Computed values

Measurements on B (phase not stated) at ambient pressure find a bulk modulus of 178 GPa (measurement temperature between 1 and 300 K).
Q: What does r²SCAN give for α-rhombohedral B (at 2.5 GPa)?
A: The B0 is 225 GPa.

Q: What does HSE06 give for MgAu2SiSe4 [Pmn21, No. 31]?
A: The calculated minimum direct band gap is 2.183 eV, the Voigt–Reuss–Hill shear modulus is 7.29 GPa, the Young's modulus (Voigt–Reuss–Hill average) is 18.35 GPa, the polycrystalline Poisson's ratio ν (Hill average) is 0.259, the speed of sound (longitudinal, polycrystalline) is 1.921 km/s and the aggregate shear-wave velocity VS is 1.095 km/s.

Task: estimate the PBEsol result for BAl5N4P2 [P3m1].
Answer: atomic volume 12.1 Å3/atom

Task: estimate the PBEsol result for PtPdPb [C2/m, No. 12].
Answer: lowest zone-center optical phonon frequency (negative if imaginary) 54.29 1/cm

Q: What does HSE06 give for Mg2LaCdP3 [P63/mmc] (on the lattice of Mg2LaZnP3)?
A: The calculated minimum direct band gap is 1.750 eV.

Q: What does r²SCAN give for Y2LaGaN [P4/mmm, No. 123]?
A: The density of states within about 0.2 eV of the Fermi energy is 0.387 states/eV per atom, the free-carrier plasma energy averaged over all directions is 3.162 eV, the ab-plane unscreened plasma frequency is 3.167 eV, the ħω_p,c is 3.150 eV, the orientationally averaged ρλ figure of merit is 23.34 10⁻¹⁶ Ω m² and the resistivity–mean free path product in the basal plane is 23.19 10⁻¹⁶ Ω m².

Task: estimate the HISS+SOC result for Mg2ZnP2 [P3m1, No. 156].
Answer: calculated band gap 1.96 eV

Q: What does MACE-MPA-0+D3(BJ) (machine-learned potential) give for LiAgNb2O6 [R3, No. 146]?
A: The formation energy per atom is -2.29 eV per atom.

Task: estimate the rVV10 result for Si2Se3 [R-3m] (on the lattice of Ge2Se3).
Answer: density of states within about 0.2 eV of the Fermi energy 0.340 states/eV per atom

Q: What does HSE03 give for ZrIrCuIn [F-43m, No. 216]?
A: The density of states within about 0.2 eV of the Fermi energy is 0.630 states/eV per atom, the mean Fermi velocity ⟨vF⟩ is 4.222 10⁵ m/s, the Voigt–Reuss–Hill shear modulus is 46.57 GPa, the Young's modulus (Voigt–Reuss–Hill average) is 127.5 GPa, the stiffness matrix element C11 is 193.9 GPa and the stiffness matrix element C12 is 147.0 GPa.

Task: estimate the AM05 result for Hf8TeSeS2 [Imm2, No. 44] (remark: doubtful: it includes the strain energy of another functional's geometry).
Answer: formation energy per atom -0.82 eV per atom

Q: What does HSEsol give for SrC2 [C2/m, No. 12] (on the lattice of CaC2)?
A: The calculated minimum direct band gap is 3.400 eV.